Simulation summary

formula, method, remark, result
Mo-substitutional Ag in freestanding ML 2H-MoTe2, rev-vdW-DF2, "a lower bound, as the guest's own compounds aren't counted; not checked against measurements", "E_form of the neutral defect, Mo-rich, Ag reference: fcc bulk 3.79 eV; E_form of the neutral defect, Te-rich, Ag reference: fcc bulk 3.26 eV"
Fe-for-Zr substitution in a freestanding 1T-phase ZrSe2 monolayer, r2SCAN+rVV10, depends on the cell's size; not checked against measurements, formation energy when neutral (from bcc Fe and hcp Zr) 4.79 eV
W on Se's site in free-standing monolayer 2H-MoSe2, HSE06, not checked against measurements, E_form (neutral) w.r.t. bcc W and solid Se 6.15 eV
C_S in free-standing monolayer 2H-MoS2 under 4% biaxial tensile strain, HSE06, not checked against measurements, formation energy when neutral (from graphite and α-S) 3.86 eV
CH group replacing one S atom in a suspended 1T-PtS2 monolayer, r2SCAN+rVV10, "a lower bound, as the guest's own compounds aren't counted; not checked against measurements", "charge-neutral formation energy, Pt-rich limit, C from graphite, H from the H2 molecule 2.42 eV; charge-neutral formation energy, S-rich limit, C from graphite, H from the H2 molecule 2.97 eV"
F on S's site in free-standing monolayer WS2 (2H) under 2% biaxial compression, rev-vdW-DF2, not checked against measurements, ΔHf of the neutral defect from F2 gas and α-S -0.20 eV
Si on Sn's site in free-standing monolayer SnO, r2SCAN+rVV10, "the same atoms are lower as another defect; a lower bound, as the guest's own compounds aren't counted; not checked against measurements", "formation energy in charge state 0, Sn-rich conditions, with Si in equilibrium with diamond-structure Si -0.44 eV; formation energy in charge state 0, O-rich conditions, with Si in equilibrium with diamond-structure Si -3.07 eV"
Mg on B's site beside a vacancy of N in free-standing monolayer h-BN, HSE06, depends on the cell's size; not checked against measurements, "formation energy when neutral (from hcp Mg, α-B and N2 gas) 8.19 eV"
W-substitutional P in freestanding ML 2H-WSe2, r2SCAN+rVV10, "a lower bound, as the guest's own compounds aren't counted; not checked against measurements", "formation energy for q = 0, W-rich, with μ_P set by black P 4.27 eV; formation energy for q = 0, Se-rich, with μ_P set by black P 2.65 eV"
S on Te's site in free-standing monolayer GaTe, HSE06, "a lower bound, as the guest's own compounds aren't counted; not checked against measurements", "neutral-state formation energy at Ga-rich chemical potentials, with alpha-phase sulfur as the S source -1.35 eV; neutral-state formation energy at Te-rich chemical potentials, with alpha-phase sulfur as the S source -0.42 eV"